First-principles data

Crystal & System & Method & Remark & ¹¹⁵In C_Q [MHz] \\
\hline
a-InGaZnO$_{4}$ obtained at a quenching rate of 3 K ps⁻¹ & In atom (bonded to 5 O; 2.27 Å from the defect) at an O vacancy (charge +2; the missing O was bonded to 1 In, 1 Ga and 1 Zn; nearest metals Ga at 2.2 Å, In at 2.3 Å, Zn at 2.3 Å, Zn at 2.7 Å and Zn at 3.2 Å) & LAK on r2SCAN geometries & such values missed their lab check, which had only other elements; a learned potential made the glass & 233 \\